When Si6C5Ge in Cm (+1.6% uniaxial strain along [001], other dimensions held) is calculated with DFT (PBEsol), the density of states within about 0.4 eV of the Fermi level is 0.088 states/eV per atom, the energy relative to the unstrained cell is 3.116 meV/atom and the uniaxial stress, positive in tension is 5.339 GPa.

We ran r2SCAN meta-GGA on YFe2 in P63/mmc (no spin) and found that its density of states within about 0.4 eV of the Fermi level is 1.582 states/eV per atom and its energy relative to the ferromagnetic start is 705.5 meV per Fe atom.

We ran r2SCAN meta-GGA on In5Bi3 in I4/mcm (4 GPa) and found that its density of states within about 0.4 eV of the Fermi level is 0.425 states/eV per atom.

When Pt2Ni6GeSi7 in Pm (-1% biaxial strain in the (001) plane) is calculated with DFT (PBE), the density of states within about 0.4 eV of the Fermi level is 0.317 states/eV per atom, the energy relative to the unstrained cell is 2.339 meV/atom and the mean in-plane stress, positive in tension is -2.768 GPa.

When HfTi3Si8 in Amm2 is calculated with optB86b-vdW, the density of states within about 0.4 eV of the Fermi level is 0.289 states/eV per atom.

When Ta3Nb3C2N4 in Pm (under biaxial strain of -1.5% in the (010) plane) is calculated with DFT (PBE), the density of states within about 0.4 eV of the Fermi level is 0.235 states/eV per atom, the energy relative to the unstrained cell is 10.81 meV/atom and the mean in-plane stress, positive in tension is -9.820 GPa.

We ran r2SCAN+D3(BJ) on TiSn3Se8 in P2/m (under biaxial strain of +1.5% in the (100) plane) and found that its density of states within about 0.4 eV of the Fermi level is 0.231 states/eV per atom, its energy relative to the unstrained cell is 4.272 meV/atom and its mean in-plane stress, positive in tension is 1.692 GPa.

When VNbO4 in I41md (spin-restricted) is calculated with RPBE, the density of states within about 0.4 eV of the Fermi level is 0.666 states/eV per atom.

When ZrCo6Ge6 in P6/mmm (under biaxial strain of -0.8% in the (11-20) plane) is calculated with DFT (PBEsol), the density of states within about 0.4 eV of the Fermi level is 0.676 states/eV per atom.

When TiVW2N2 in C2221 is calculated with DFT (PBEsol), the density of states within about 0.4 eV of the Fermi level is 0.441 states/eV per atom.

We ran PBE+D3(BJ) on PtSeTe in P-3m1 (P-3m1 chemical order, 50% hetero-pairs) and found that its density of states within about 0.4 eV of the Fermi level is 0.371 states/eV per atom.

We ran DFT (PBEsol) on Co3Ni2Si10 in C2/m (+2% axial strain in the [001] direction) and found that its density of states within about 0.4 eV of the Fermi level is 0.221 states/eV per atom, its energy relative to the unstrained cell is 4.345 meV/atom and its uniaxial stress, positive in tension is 5.302 GPa.

We ran DFT (PBEsol) on Pb3Ti2S7 in I4/mmm and found that its density of states within about 0.4 eV of the Fermi level is 0.172 states/eV per atom.

We ran DFT (PBEsol) on V3Al2N in P4132 (under biaxial strain of +3% in the (001) plane) and found that its density of states within about 0.4 eV of the Fermi level is 0.645 states/eV per atom, its energy relative to the unstrained cell is 24.83 meV/atom and its mean in-plane stress, positive in tension is 10.87 GPa.

When WReSe4 in Pm is calculated with PBE+rVV10L, the density of states within about 0.4 eV of the Fermi level is 0.308 states/eV per atom.

We ran DFT (PBEsol) on NbZr2Ta5Si4 in Cmm2 and found that its density of states within about 0.4 eV of the Fermi level is 0.597 states/eV per atom.